First-principles data

MgZnGe2O6 (space group R3), on the lattice of MgZnSn2O6 by HSE06@PBE -> calculated band gap 3.4 eV
Ga4TeSe3 (space group P3m1), ε_[1-100] = -1.5%, uniaxial by HSE06@PBE -> calculated band gap 1.1 eV
B2NP (space group Amm2) by HSEsol -> calculated band gap 1.8 eV
AuInS2, sheet, on the lattice of AuInSe2 by WC -> calculated band gap 0.0 eV
Mn3S2Se (space group I-4m2) by DFT (LDA) (remark: not the ground state; doubtful: so small a gap may close between the k-points) -> calculated band gap 0.0 eV
BaSrHfTiO6 (space group F-43m) by DFT-PBE -> calculated band gap 2.4 eV
rhombohedral BaTiO3, ε_[0001] = +1.6%, uniaxial by GW (G0W0 from LDA) -> calculated band gap 4.1 eV [experiment: unstrained BaTiO3 (perovskite, P4mm): band gap 3.3 eV (approximate)]
SnGeS2Se2 (space group P3m1) by optB88-vdW (remark: doubtful: the gap is so narrow that the bands may be crossed or inverted) -> calculated band gap 0.1 eV
Ga5BP6 (space group Cm) by DFT-PBE -> calculated band gap 1.2 eV
SnGePb3 (space group Cm) by DFT-PBEsol -> calculated band gap 0.0 eV
Mn-Co-Ga-Pb compound Mn3Co3GaPb (space group P4mm), using the Mn3Co3GaGe cell parameters by DFT (LDA) -> calculated band gap 0.0 eV
zincblende InP by DFT-PBE -> calculated band gap 0.4 eV [experiment: band gap 1.34 eV (zinc blende, 300 K)]
C15 ZrV2 (space group Fd-3m), +2.4% equibiaxial strain in (001), other strain components zero by DFT-PBEsol -> calculated band gap 0.0 eV [experiment: unstrained ZrV2 (Fd-3m): band gap 0 eV (a metal, no gap)]
Ga3Al2N2Sb3 (space group Imm2) by DFT-PBEsol -> calculated band gap 0.0 eV
Nb2S3Se (space group Pm) by PBE+D3(BJ) -> calculated band gap 0.0 eV
Ti-Nb compound Ti2Nb5 (space group C2/m), (001) biaxial strain, ε = -1% by DFT-PBE -> calculated band gap 0.0 eV
Sr4MoWCr2O12 (space group I4/mmm) by HSEsol (remark: not the ground state; doubtful) -> calculated band gap 0.0 eV
In2GaS3 (space group Immm), -1.5% biaxial strain in the (001) plane by DFT-PBEsol -> calculated band gap 0.0 eV
GeZrO4 (space group Cmmm), ε_[010] = -1%, uniaxial by GW (G0W0 from LDA) -> calculated band gap 3.1 eV
BiVTe4 (bismuth vanadium telluride) (space group Cmmm), P = 0.5 GPa by DFT-PBEsol -> calculated band gap 0.0 eV
Ti2ZrMoC4 (titanium zirconium molybdenum carbide) (space group C2/m), (001) biaxial strain, ε = -0.5% by DFT (LDA) -> calculated band gap 0.0 eV
CsCl-type LiAg (space group Pm-3m), ε_[110] = +1%, uniaxial by r²SCAN+D4 -> calculated band gap 0.0 eV
orthorhombic SiS2 by HSEsol -> calculated band gap 3.7 eV
2H-WSe2 (space group P63/mmc), (0001) biaxial strain, ε = +2% by PBE0 -> calculated band gap 2.0 eV [experiment: unstrained WSe2 (2H, P63/mmc): band gap 1.2 eV (bulk, indirect)]